Within r²SCAN, BaIr2O6 in R3 (remark: with most of the surface rearranged) is found to have a Wulff shape elongation of 1.14, a particle flatness (Wulff model) of 1, a Wulff area ratio A_{hkl}/A_total for the dominant form of 36 %, an average surface energy γ_avg of the Wulff particle of 0.91 J/m2, a ΔE_f (5 nm particle) of -1.274 eV per atom and an ECS sphericity of 0.95.
NaAsS2 in R-3 was studied in r2SCAN+rVV10, where its Wulff shape elongation equals 1, its particle flatness (Wulff model) equals 1.391, its average surface energy γ_avg of the Wulff particle equals 0.28 J/m2, its ΔE_f (5 nm particle) equals -0.635 eV per atom and its ECS sphericity equals 0.89.
In experiments on Sn (I41/amd), the mean surface energy is 0.68 J/m² (at the melting point). Within r2SCAN+rVV10, α-Sn in Fd-3m (remark: with most of the surface rearranged) is found to have a Wulff shape elongation of 1, a particle flatness (Wulff model) of 1, an average surface energy γ_avg of the Wulff particle of 0.784 J/m2, a ΔE_f (5 nm particle) of 0.209 eV per atom and an ECS sphericity of 0.98.
Within r2SCAN+rVV10, hexagonal InSSc2 in P63/mmc is found to have a Wulff shape elongation of 1.45, a particle flatness (Wulff model) of 1, a Wulff area ratio A_{hkl}/A_total for the dominant form of 45 %, an average surface energy γ_avg of the Wulff particle of 1.23 J/m2, a ΔE_f (5 nm particle) of -1.144 eV per atom and an ECS sphericity of 0.93.
Within r2SCAN+rVV10, tetragonal Cu6MnSe8W in P-4m2 is found to have a Wulff shape elongation of 1.1, a particle flatness (Wulff model) of 1, a Wulff area ratio A_{hkl}/A_total for the dominant form of 41 %, an average surface energy γ_avg of the Wulff particle of 0.56 J/m2, a ΔE_f (5 nm particle) of -0.249 eV per atom and an ECS sphericity of 0.927.
rhombohedral C3Sn2Ti5 in R-3m was studied in r²SCAN, where its Wulff shape elongation equals 1.22, its particle flatness (Wulff model) equals 1, its Wulff area ratio A_{hkl}/A_total for the dominant form equals 42 %, its average surface energy γ_avg of the Wulff particle equals 1.826 J/m2, its ΔE_f (5 nm particle) equals -0.647 eV per atom and its ECS sphericity equals 0.91.
Within r2SCAN+rVV10, tetragonal NbO4Sr2 in I4/mmm is found to have a Wulff shape elongation of 1.01, a particle flatness (Wulff model) of 1, an average surface energy γ_avg of the Wulff particle of 1.068 J/m2 and a ΔE_f (5 nm particle) of -2.978 eV per atom.
MgFe2O4 in Fd-3m was studied in r²SCAN (remark: with most of the surface rearranged), where its Wulff shape elongation equals 1, its particle flatness (Wulff model) equals 1, its Wulff area ratio A_{hkl}/A_total for the dominant form equals 70 %, its average surface energy γ_avg of the Wulff particle equals 1.151 J/m2, its ΔE_f (5 nm particle) equals -1.898 eV per atom and its ECS sphericity equals 0.89.
Within r²SCAN, hexagonal Mn5Si3 in P63/mcm is found to have a Wulff shape elongation of 1, a particle flatness (Wulff model) of 1.2, a Wulff area ratio A_{hkl}/A_total for the dominant form of 35 %, an average surface energy γ_avg of the Wulff particle of 1.907 J/m2, a ΔE_f (5 nm particle) of -0.193 eV per atom and an ECS sphericity of 0.97.
γ-CMo in P-6m2 was studied in r2SCAN+rVV10, where its Wulff shape elongation equals 1.17, its particle flatness (Wulff model) equals 1, its Wulff area ratio A_{hkl}/A_total for the dominant form equals 32 %, its average surface energy γ_avg of the Wulff particle equals 3.90 J/m2, its ΔE_f (5 nm particle) equals 0.126 eV per atom and its ECS sphericity equals 0.96.
Within r2SCAN+rVV10, orthorhombic Ag2Se4SiSr in I222 is found to have a Wulff shape elongation of 1.14, a particle flatness (Wulff model) of 1.07, a Wulff area ratio A_{hkl}/A_total for the dominant form of 26 %, an average surface energy γ_avg of the Wulff particle of 0.47 J/m2, a ΔE_f (5 nm particle) of -0.768 eV per atom and an ECS sphericity of 0.90.
FeB-type BHf was studied in r2SCAN+rVV10, where its Wulff shape elongation equals 1.06, its particle flatness (Wulff model) equals 1.06, its Wulff area ratio A_{hkl}/A_total for the dominant form equals 19 %, its average surface energy γ_avg of the Wulff particle equals 3.01 J/m2, its ΔE_f (5 nm particle) equals -0.507 eV per atom and its ECS sphericity equals 0.95.
Within r²SCAN, Nd6P4Te in Cmcm is found to have a Wulff shape elongation of 1.03, a particle flatness (Wulff model) of 1, a Wulff area ratio A_{hkl}/A_total for the dominant form of 55 %, an average surface energy γ_avg of the Wulff particle of 0.78 J/m2, a ΔE_f (5 nm particle) of -1.459 eV per atom and an ECS sphericity of 0.85.
CuMnCl3 in R-3 was studied in r2SCAN+U+rVV10, where its Wulff shape elongation equals 1, its particle flatness (Wulff model) equals 2.68, its Wulff area ratio A_{hkl}/A_total for the dominant form equals 53 %, its average surface energy γ_avg of the Wulff particle equals 0.26 J/m2, its ΔE_f (5 nm particle) equals -1.143 eV per atom and its ECS sphericity equals 0.79.
Within r2SCAN+rVV10, tetragonal O5Ti4 in I4/m is found to have a Wulff shape elongation of 1, a particle flatness (Wulff model) of 1.019, a Wulff area ratio A_{hkl}/A_total for the dominant form of 60 %, an average surface energy γ_avg of the Wulff particle of 1.43 J/m2, a ΔE_f (5 nm particle) of -2.887 eV per atom and an ECS sphericity of 0.85.
Within r2SCAN+rVV10, G-type La2O7Si2 is found to have a Wulff shape elongation of 1.11, a particle flatness (Wulff model) of 1.35, a Wulff area ratio A_{hkl}/A_total for the dominant form of 21 %, an average surface energy γ_avg of the Wulff particle of 1.25 J/m2, a ΔE_f (5 nm particle) of -3.383 eV per atom and an ECS sphericity of 0.921.